r2SCAN meta-GGA predicts that rhombohedral KRhF6 (space group R-3, no. 148) has a magnetic moment per atom of 0.00 μB/atom.